Calculated properties

## MnCo2Ga4 (space group P4/mmm), (112) surface
r2SCAN results
remark: on (112), next to Co and Ga
dissociative chemisorption energy of NH3 with fragments on neighbouring sites at the r²SCAN level: -0.97 eV

## rhombohedral Al2Ti5N3(01-12) slab (space group R-3m)
r2SCAN results
remark: on (01−12), N next to Ti, H to Al and Ti
dissociative chemisorption energy of NH3 with fragments on neighbouring sites at the r²SCAN level: -2.15 eV

## monoclinic Ba2Cu5Si4(001) slab (space group C2/m)
r2SCAN results
remark: on (001), N next to Ba and Cu, H to Cu
dissociative chemisorption energy of NH3 with fragments on neighbouring sites at the r²SCAN level: -1.06 eV

## orthorhombic Li4Pr3Sn4(011) slab (space group Immm)
r2SCAN results
remark: on (011), N next to Li and Pr, H to Pr and Sn
dissociative chemisorption energy of NH3 with fragments on neighbouring sites at the r²SCAN level: -0.82 eV

## orthorhombic La4Co2Sn5(001) slab (space group Amm2)
r2SCAN results
remark: on the La side of (001), next to La
dissociative chemisorption energy of NH3 with fragments on neighbouring sites at the r²SCAN level: -0.80 eV

## hexagonal C40 titanium disilicide(10-11) slab
r2SCAN results
remark: on (10−11), N next to Si and Ti, H to Si
dissociative chemisorption energy of NH3 with fragments on neighbouring sites at the r²SCAN level: -0.71 eV

## SrCu4Si (space group Cmmm), (010) surface
r2SCAN results
remark: on the SrSi side of (010), N next to Sr, H to Si
dissociative chemisorption energy of NH3 with fragments on neighbouring sites at the r²SCAN level: -0.64 eV

## hexagonal DyCuSi(10-12) slab (space group P63/mmc)
r2SCAN results
remark: on (10−12), N next to Cu and Dy, H to Dy and Si
dissociative chemisorption energy of NH3 with fragments on neighbouring sites at the r²SCAN level: -1.81 eV

## orthorhombic BaCu2Ga3(110) slab (space group Cmcm)
r2SCAN results
remark: on the Ba side of (110), N next to Ba, H to Cu
dissociative chemisorption energy of NH3 with fragments on neighbouring sites at the r²SCAN level: -0.59 eV

## Ni2TiSn (space group Fm-3m), (110) surface
r2SCAN results
remark: on (110), next to Ni and Ti
dissociative chemisorption energy of NH3 with fragments on neighbouring sites at the r²SCAN level: -2.05 eV

## BaAl2Si2 (space group Pnma), (001) surface
r2SCAN results
remark: on (001), N next to Al and Ba, H to Si
dissociative chemisorption energy of NH3 with fragments on neighbouring sites at the r²SCAN level: -1.32 eV

## tetragonal HgPb3(110) slab (space group P4/mmm)
r2SCAN results
remark: on (110), N next to Pb, H to Hg and Pb
dissociative chemisorption energy of NH3 with fragments on neighbouring sites at the r²SCAN level: 1.29 eV